Calculated properties

According to r2SCAN, an O atom (bonded to 3 In and 1 Ga; to 2 In and 2 Ga without the defect; 3.52 Å from the defect) at an O vacancy (charge +2; the missing O was bonded to 2 In and 2 Ga; nearest metals Ga at 2.3 Å, In at 2.3 Å, Ga at 2.4 Å, In at 2.6 Å and Ga at 3.4 Å) in amorphous In-Ga oxide (In:Ga = 3:1) (remark: such values missed their lab check; a learned potential made the glass; includes a lasting rearrangement of the glass; the sign means little, as η is near 1) has a C_Q(¹⁷O) of -2.54 MHz and a quadrupolar asymmetry parameter η_Q of 0.98.

According to PBEsol, the band of the symmetric Si-Cl stretch of Cl bonded to Si (mixed with the skeletal bend at Si bonded to Cl, two O and Si; one mode per cell) at the reacting site after the step O-H* + O-Si(SiCl3)Cl2* → (O)2Si(SiCl3)Cl* + HCl (earlier: Si2Cl6 binds at O-H and loses Cl as HCl; SiCl3 = trichlorosilyl) on a-InGaZnO4 (6.9 OH/nm²) (1.2 nm² cell) (remark: such values missed their lab check in r2SCAN+rVV10; one small patch, and a learned potential made the glass; another conformer than in r2SCAN+rVV10; the product may have lower forms; less sure, as it couples to atoms that were held) has a harmonic vibrational wavenumber ν̃ of 413 cm-1.

According to HSE06, Zr_Al–Y_Al in sapphire (Al2O3) (charge 0, spin 1/2, about C3 symmetry, nucleus: Al with 6 O at 1.82 to 1.99 Å, 2.91 Å from the atom with the most spin, mean of 3 alike) has an aluminum-27 nuclear quadrupole coupling eQV_zz/h of 3.63 MHz, an electric field gradient asymmetry parameter of 0.50, a net spin within the atom's Voronoi cell of 0.002 electrons, a spin-up minus spin-down s occupation in the atom's PAW sphere of 0.001 electrons and an atomic d spin population ρ_d (PAW sphere) of 0.001 electrons.

According to HISS, H_i–C_O in ZrHfO4 in Pc (on the O site with 2 Hf + 2 Zr neighbours at a mean 2.19 Å, net spin 1 μB at charge -2 and 0 μB at charge -3, in a metastable form at charge -2) (remark: one charge is never the lowest (negative U); the host also self-traps holes; such barriers missed their lab check, and real ones can be far lower) has a Marcus barrier for valence-band hole capture by the -3 charge state of 1.63 eV.

According to rev-vdW-DF2//r2SCAN+rVV10, the etch step *TiCl3 + HCl(g) → *TiCl3-Cl + H (on 1 Cl) (HCl splitting its H-Cl bond; once the site has reacted with 3 HCl) on clean anatase TiO2(001) (1.28 nm² cell) (remark: not checked against measurements; other bonds change too; the product isn't quite the equation's; the surface is metastable, as it has a lower form) has an energy of reaction, separated reactants to product of -0.61 eV.

According to r2SCAN on HSE06 geometries, F_i–V_Ge in Ge (at the measured lattice, charge 0, spin 1/2, about Cs symmetry, nucleus: Ge with 4 Ge at 2.43 to 2.45 Å, 2.43 Å from the atom with the most spin) (remark: sensitive to the k-mesh; the isotropic part lacks core polarization) has an isotropic hyperfine coupling A_iso of the ⁷³Ge nucleus of -11.3 MHz and a uniaxial part (A∥ − A_iso)/2 of the Ge-73 hyperfine tensor of -2.44 MHz.

According to r2SCAN+rVV10, the band of the Si-O stretch of O bonded to Hf and Si (mixed with the Si-O stretch of OH bonded to Si; one mode per cell) at the reacting site after the step O-Hf(OMe)3* → O-HfH(OMe)2* + H2C=O (earlier: Hf(OMe)4 monomer binds at O-H and loses OMe as MeOH) on alpha-cristobalite SiO2 (101) surface carrying 4.9 × 10¹⁴ single silanols/cm² (1.6 nm² cell) (remark: not checked against measurements; the product may have lower forms) has an I_IR per cell (E ⊥ surface) of 160 km/mol.

According to RPBE//rev-vdW-DF2, the reaction Sc(Me-amd)3* → Sc(Me-amd)2* + Me-amd* on Al/Sc-terminated Al3Sc(111) precovered with 6.9 CH3 per nm² (2.03 nm² cell, Me-amd: N,N'-dimethylacetamidinate) (remark: the layer rearranges into a higher form than its reference, and a lower one may exist; no saddle, and the path may rise further) has a maximum energy along the proposed reaction path, relative to the gas-phase reactant of 4.25 eV.

At the PBEsol level, the band of the N-H stretch of hydrogen-bonded NH2 bonded to Hf and Si (one mode per cell) at the reacting site after the step N-H* + HfCl4 → N-HfCl3* + HCl on β-Si3N4(10-10) with 4.5 NH2 and 4.5 NH per nm² (1.3 nm² cell) (remark: not checked against measurements; the product may have lower forms) shows an I_IR per cell (E ⊥ surface) of 0.3 km/mol.

According to PBEsol, a kink in a ledge lying along [011] on the (100) surface plane of Al in Fm-3m (unreconstructed, from the vicinal (29 -5 3) surface with kinks 11.4 Å apart and terraces 10.3 Å wide, for the Al atom with 9 neighbours within 3.41 Å) has an outward displacement from the bulk position normal to the vicinal surface of 0.11 angstrom and an average bond length change relative to bulk of 1.1 %.

According to rev-vdW-DF2, an ordered monolayer of the thiol C6H6S (R-SH → RS* + ½ H2, R = phenyl) on clean Ni(111) (3.21 molecules per nm², 1 per cell) (remark: this kind of calculation missed its lab check; such changes were mostly too negative; a ring has leant over, and binds through its carbons) has a work function shift relative to the uncoated surface of -1.58 eV.

According to optB88-vdW//rev-vdW-DF2, the reaction AlH(Cp)* → AlH* + (Cp)* on Al-terminated D023-ZrAl3(110) (remark: this method puts whole depositions too far uphill) has a ΔE_rxn (species adsorbed separately) of 0.20 eV.

At the PBEsol on r2SCAN geometries level, La diffusing by the vacancy mechanism in Hf in P63/mmc (on Hf's site, paired with a vacancy of Hf) (remark: not checked against measurements) shows a 3D migration barrier of 1.11 eV, an E_saddle,max (solute hops) − E_min (solute–vacancy pair) of 0.07 eV and a solute–vacancy binding energy (positive = attractive) of 0.48 eV.

According to binary-encounter-Bethe (BEB) theory on Hartree-Fock orbitals with an ωB97M-V threshold, gaseous NbCl5(C2H4) (name: pentachloro(ethylene)niobium) (remark: not checked against measurements) has an electron-impact ionisation rate coefficient for Maxwellian electrons at kT = 2 eV of 3.1e-16 m³/s, an electron-impact ionisation rate coefficient for Maxwellian electrons at kT = 3 eV of 3.3e-15 m³/s, an electron-impact ionisation rate coefficient for Maxwellian electrons at kT = 5 eV of 2.6e-14 m³/s and an electron-impact ionisation rate coefficient for Maxwellian electrons at kT = 10 eV of 1.5e-13 m³/s.

At the LC-ωPBE-D3(BJ)/SMD//B3LYP-D4 level, wet-chemical oxidation of the Si-H bond in SiF3-H with an aqueous H2SO5 solution (3 further explicit waters, etchant at 1 mol/L, its parts already together, multistep oxidation) (remark: this method missed its lab check) shows a ΔG(separated reactants → reactant complex) at 25 °C of 30.2 kJ/mol, a relative Gibbs energy of TS1 (Si-O bond forming and H transfer, 25 °C, separated reactants taken as zero) of 51.3 kJ/mol, a G_rel of the intermediate (adduct, 25 °C, separated reactants as reference) of 42.6 kJ/mol, a ΔG(25 °C) for separated reactants → TS2 (Si–H and O–O cleavage with H–O formation and H transfer) of 117.3 kJ/mol and a Gibbs free energy of the product complex relative to the separated reactants at 25 °C of -437.2 kJ/mol.

According to PBEsol, a rock-salt SrO supercell with 2 of its 16 Sr atoms replaced by Mg (one quasi-random cell, stress-free, space group Cm) (remark: not checked against measurements) has a lowest zone-centre optical mode frequency (32-atom cell, LO–TO splitting neglected) of 42 cm-1 and a frequency of the hardest optical Γ mode in the 32-atom cell with no LO-TO correction of 453 cm-1.

According to transition-state theory on HSE06//r2SCAN+rVV10 with r2SCAN+rVV10's prefactor, a single Os adatom on one-layer MoSe2 (remark: the same calculation in r2SCAN+rVV10 missed its lab check on barriers; the adatom is metastable, as it's lower once it enters or rearranges the surface; assumes that the spin changes freely along the path) has an adatom hop rate per path along the easy diffusion direction at 25 °C of 6.6e-06 s⁻¹, an adatom hop rate per path along the easy diffusion direction at 100 °C of 0.033 s⁻¹, an adatom hop rate per path along the easy diffusion direction at 250 °C of 560 s⁻¹ and an adatom hop rate per path along the easy diffusion direction at 400 °C of 120000 s⁻¹.

According to r2SCAN on HSE06 geometries, Ga on Mg's site next to N on O's site in MgO in Fm-3m (charge +1, spin 1/2, about C2v symmetry, nucleus: O with 1 Ga at 2.06 Å and 5 Mg at 2.11 to 2.18 Å, 2.88 Å from the atom with the most spin, mean of 4 alike) (remark: in a test radical the isotropic part was over 25% off the all-electron value) has an isotropic part of the ¹⁷O hyperfine tensor of -0.47 MHz and a ¹⁷O anisotropic HFCC A_aniso (A∥ = A_iso + 2A_aniso) of -2.36 MHz.

According to r2SCAN, H_i–Si_Sb in GaSb (charge 0, C3v symmetry, local vibrational mode: the 2nd highest of 4, a bend or wag of H across its bonds to Si and Ga, 2-fold degenerate) (remark: less sure, as it changed much with one k-point) has an ω_harm of 442 cm-1 and a harmonic wavenumber for ²⁸Si → ³⁰Si isotopic substitution at the Si atom of the defect of 440 cm-1.

According to PBEsol on r2SCAN+rVV10 geometries, a short-circuited Pt(001)/PbTiO3(001)/Pt(001) capacitor with a tetragonal P4mm film (17 cation planes thick, ending in TiO2, fcc Pt strained to fit the film, abrupt single-domain model, with Al in place of all the outermost cations at its top interface, polarized toward the top interface, reached by spontaneous reversal from the opposite polarity) (remark: not checked against measurements; carriers spilled into the film in r2SCAN+rVV10, so barriers and fields reflect a pinned band edge, not the interface) has an out-of-plane electric field E_film (negative if opposed to the polarization P) of -2.0 MV/cm.

According to HISS, V_O + F near the Al2O3/Al0.25Ga0.75N(0001) interface (1.1 Å into the amorphous Al2O3 from interface 2, the N face, (000-1), of Al0.25Ga0.75N against Al2O3) (remark: one site in one model; a nearby site is lower; a lower state of another sort isn't counted; a lower structure may be missing; not checked against measurements) has an energy cost of removing the bound F as a free atom with the Fermi energy at the valence band edge E_v of Al0.25Ga0.75N of 5.05 eV.

At the PW6B95-D3(BJ)//ωB97X-D3(BJ) level, the gas-phase protolysis TaClI4 + HCl → TaCl2I3 + HI (remark: the same calculation in ωB97M-V missed its lab check on transition metals' reaction enthalpies) shows a heat of reaction ΔH at 298 K of -13.3 kJ/mol.

At the HSE06 ΔSCF on r2SCAN+rVV10 geometries level, an O atom (in C5CrO5; bonded to C, and to Hf of the surface; one of 2 alike) of the adsorbed product of the step Cr(CO)6 → Cr(CO)5* + CO on hydroxylated monoclinic HfO2(-111), with 2.3 terminal OH and 2.3 bridging OH per nm² (coverage 0.76 per nm²) (remark: not checked against measurements; the product may have lower forms; less sure, as electrons probably drifted into a level that the hole pulls down) shows an O 1s binding energy minus that of O bonded to C in gaseous Cr(CO)6 of -1.36 eV.

According to rev-vdW-DF2, Co(CH2CHCH2)(CO)3(ads) → Co(CH2CHCH)(CO)3(ads) + H(ads) on Si-terminated CoSi2(111), CH2CHCH2-precovered at 6.1 nm⁻² (1.49 nm² cell) (remark: the surface itself rearranges) has a d(C–H) at the transition state for the bond being cleaved of 1.43 angstrom, a ν‡ (magnitude of the imaginary frequency, fixed slab) of 606 cm-1, a transition-state net Bader charge of the adsorbate of -0.94 e and a zero-point energy correction to the forward activation energy of -0.17 eV.

According to RPBE//rev-vdW-DF2, the conversion of adsorbed NH3 and adsorbed oxygen into adsorbed NH2 and adsorbed OH on Pt(111) (remark: the saddle is mainly another motion than the bond's breaking) has a transition-state energy relative to the separately adsorbed reactants of 1.81 eV.

At the optB86b-vdW level, 6-layer WSe2 in AbA BcB CaC BcB CaC AbA stacking (sites lettered from the bottom, anions in capitals) (remark: not checked against measurements) shows a valence-band maximum (VBM) vs. vacuum above the slab of -5.111 eV and an E_C − E_vac,top of -4.053 eV.

According to rev-vdW-DF2, 6L WS2 (AbA BcB AbA BcB CaC AbA) (sites lettered from the bottom, anions in capitals) (remark: not checked against measurements) has a valence-band maximum (VBM) vs. vacuum above the slab of -5.450 eV and an E_C − E_vac,top of -4.420 eV.

According to rev-vdW-DF2, adsorbed NH2NH on Rh(111) bearing 1.3 preadsorbed 1,1,1,5,5,5-hexafluoroacetylacetonate (hfac) groups per nm² (1.57 nm² cell, hfac: hexafluoroacetylacetonate) has a shortest N–Rh bond length between adsorbate and surface of 2.09 angstrom, a N–H bond length in the adsorbate of 1.03 angstrom and an intra-adsorbate N–N bond length of 1.44 angstrom.

At the ωB97M-V//ωB97X-D3(BJ) level, the gas-phase dissociative electron attachment e⁻ + LaEt2(NH2) → LaEt2 + NH2⁻ (remark: not checked against measurements) shows a thermodynamic threshold energy at 0 K of 3.51 eV.

At the PBEsol ΔSCF on r2SCAN+rVV10 geometries level, a Cl atom (bonded to B) of intact adsorbed BCl3 on hydroxylated wurtzite ZnO(0001), with 5.6 bridging OH per nm² (coverage 0.92 per nm²) (remark: not checked against measurements; the slab has an unscreened polarization field; at best metastable, as a reacted form is lower; a bond of the surface opens) shows a Cl 2p3/2 binding energy minus that of Cl bonded to B in gaseous BCl3 of -4.73 eV.

At the r2SCAN+rVV10 on rev-vdW-DF2 geometries level, an ordered monolayer of the alcohol C18H38O (R-OH → RO* + ½ H2, R = octadecyl) on clean Ir(111) (4.49 molecules per nm², 2 per cell) (remark: this kind of calculation missed its lab check; such changes were mostly too negative) shows a work function shift relative to the uncoated surface of -1.65 eV.

According to r2SCAN, polar orthorhombic (Pca21) Hf0.5Zr0.5O2 with Mg on 6.25% of the cation sites and Nb on 12.5% of the cation sites (stress-free, one quasi-random Hf13Zr13Nb4Mg2O64 cell) (remark: not checked against measurements) has a lattice parameter a of 5.258 angstrom, a lattice parameter b of 5.020 angstrom and a c-axis length of 5.060 angstrom.